First-principles data

Within DFT-LDA, a neutral P vacancy in NaGeP [R3m] (48-atom cell) is found to have a calculated energy gap between occupied and unoccupied states of 0.000 eV.
Within HSE06 hybrid DFT, the (0 1 0) surface of monoclinic SrVO$_{3}$ [P2$_{1}$/m, monoclinic] (4.0 Å slab) is found to have an avg. NN distance r$_{NN}$ of 1.877 Å, a separation of the film's two opposite outermost atomic planes of 2.117 Å and a min. internuclear distance of 1.705 Å.